When perovskite SrTiO3 with 6 Ca for Sr in 8 formula units (one quasi-random cell, stress-free, space group P42mc) is calculated with r2SCAN+rVV10 (remark: not checked against measurements), the CN_eff(Sr) is 10.2, the max. Sr displacement from ideal site is 0.18 Å, the ⟨Ti–X⟩ bond length is 1.941 Å, the shortest Ti–ligand distance is 1.841 Å, the CN_eff(Ti) is 5.7 and the max. Ti displacement from ideal site is 0.14 Å.

When perovskite SrTiO3 with 1 Ba for Sr in 4 formula units ((001) film clamped to the lattice of SrVO3, space group Cmm2) is calculated with r2SCAN+rVV10 (remark: not checked against measurements; for one orientation of the dopants), the CN_eff(Sr) is 11.3, the max. Sr displacement from ideal site is 0.15 Å, the ⟨Ti–X⟩ bond length is 1.917 Å, the shortest Ti–ligand distance is 1.833 Å, the CN_eff(Ti) is 5.4 and the max. Ti displacement from ideal site is 0.20 Å.

We ran r2SCAN+rVV10 on Pca2₁ Hf0.25Zr0.75O2 with 3.12% Sr on cation sites, compensated by vacancies on 1.56% of O sites (0 GPa, Zr24Hf7SrO63 quasirandom supercell, single configuration) and found that its CN_eff(Sr) is 6.3, its mean interatomic distance from Sr to its bonded neighbors is 2.444 Å, its CN_eff(Zr) is 6.6, its mean interatomic distance from Zr to its bonded neighbors is 2.142 Å, its CN_eff(Hf) is 6.7 and its mean interatomic distance from Hf to its bonded neighbors is 2.132 Å.

We ran r2SCAN+rVV10 on the P21/c monoclinic phase of ZrO2 with Sr dopants at 3.12% of cation sites and charge-neutralizing O vacancies at 1.56% of sites (0 GPa, Zr31SrO63 quasirandom supercell, single configuration) and found that its CN_eff(Sr) is 5.7, its mean interatomic distance from Sr to its bonded neighbors is 2.398 Å, its CN_eff(Zr) is 6.6, its mean interatomic distance from Zr to its bonded neighbors is 2.140 Å, its CN_eff(O) is 3.4 and its mean interatomic distance from O to its bonded neighbors is 2.143 Å.

We ran r2SCAN+rVV10 on Pca2₁ HfO2 with 3.12% Sr on cation sites, compensated by vacancies on 1.56% of O sites ((111) film, +1% biaxial strain, one Hf31SrO63 SQS) and found that its CN_eff(Sr) is 6.3, its mean interatomic distance from Sr to its bonded neighbors is 2.442 Å, its CN_eff(Hf) is 6.6, its mean interatomic distance from Hf to its bonded neighbors is 2.134 Å, its CN_eff(O) is 3.3 and its mean interatomic distance from O to its bonded neighbors is 2.135 Å.

We ran r2SCAN+rVV10 on 6.25 cat% Sr-doped polar orthorhombic ZrO2 (Pca21) with charge-compensating vacancies on 3.12% of the oxygen sites and dopants sequentially filling neighboring cation layers perpendicular to the c axis (relaxed lattice, Zr30Sr2O62 simulation cell) and found that its CN_eff(Sr) is 6.5, its mean interatomic distance from Sr to its bonded neighbors is 2.459 Å, its CN_eff(Zr) is 6.5, its mean interatomic distance from Zr to its bonded neighbors is 2.139 Å, its CN_eff(O) is 3.3 and its mean interatomic distance from O to its bonded neighbors is 2.143 Å.

When t-phase ZrO2 (space group P42/nmc) with 3.12 cation% Sr and 3.12 cation% W (0 GPa, Zr30SrWO64 quasirandom supercell, single configuration) is calculated with r2SCAN+rVV10, the CN_eff(Sr) is 7.9, the mean interatomic distance from Sr to its bonded neighbors is 2.428 Å, the CN_eff(Zr) is 6.5, the mean interatomic distance from Zr to its bonded neighbors is 2.150 Å, the CN_eff(W) is 4.2 and the mean interatomic distance from W to its bonded neighbors is 1.828 Å.

When perovskite SrHfO3 with 2 Sr replaced by Ba in a supercell of 8 formula units (single quasirandom supercell with P21/m symmetry at zero stress) is calculated with r2SCAN+rVV10 (remark: not checked against measurements), the CN_eff(Sr) is 9, the max. Sr displacement from ideal site is 0.13 Å, the ⟨Hf–X⟩ bond length is 2.078 Å, the shortest Hf–ligand distance is 2.061 Å, the CN_eff(Hf) is 6 and the max. Hf displacement from ideal site is 0.03 Å.

When Sr-doped rutile TiO2 with 1 Sr replacing Ti and 2 interstitial H per 8 formula units (lowest-energy arrangement identified, zero stress, space group Cm (No. 8)) is calculated with r2SCAN+rVV10 (remark: not checked against measurements; the rutile cell is partly reconstructed), the CN_eff(Sr) is 5.7, the max. Sr displacement from ideal site is 0.42 Å, the max. O displacement from ideal site is 0.47 Å, the ⟨H–X⟩ bond length is 0.970 Å, the shortest H–ligand distance is 0.970 Å and the CN_eff(H) is 1.

When strontium-doped Hf0.5Zr0.5O2, antipolar orthorhombic phase (Pbca), 9.38% of cation sites doped, 4.69% of oxygen sites vacant as compensation (0 GPa, Zr15Hf14Sr3O61 quasirandom supercell, single configuration) is calculated with r2SCAN+rVV10, the CN_eff(Sr) is 6.5, the mean interatomic distance from Sr to its bonded neighbors is 2.471 Å, the CN_eff(Hf) is 6.4, the mean interatomic distance from Hf to its bonded neighbors is 2.112 Å, the CN_eff(Zr) is 6.5 and the mean interatomic distance from Zr to its bonded neighbors is 2.141 Å.

When tetragonal (P42/nmc) Hf0.5Zr0.5O2 with Sr on 3.12% of the cation sites and compensating vacancies on 1.56% of the O sites (clamped to the polar phase's (111) plane at -3% biaxial strain, in its own lowest orientation, one quasi-random Zr16Hf15SrO63 cell) is calculated with r2SCAN+rVV10 (remark: the tetragonal cell is distorted, and is tetragonal only on average), the CN_eff(Sr) is 6.9, the mean interatomic distance from Sr to its bonded neighbors is 2.447 Å, the CN_eff(Hf) is 6.4, the mean interatomic distance from Hf to its bonded neighbors is 2.119 Å, the CN_eff(Zr) is 6.3 and the mean interatomic distance from Zr to its bonded neighbors is 2.128 Å.

When Pca2₁ ZrO2 with 6.25% Sr on cation sites, compensated by vacancies on 3.12% of O sites (0 GPa, Zr30Sr2O62 quasirandom supercell, single configuration) is calculated with r2SCAN+rVV10, the CN_eff(Sr) is 6.2, the mean interatomic distance from Sr to its bonded neighbors is 2.456 Å, the CN_eff(Zr) is 6.5, the mean interatomic distance from Zr to its bonded neighbors is 2.139 Å, the CN_eff(O) is 3.3 and the mean interatomic distance from O to its bonded neighbors is 2.142 Å.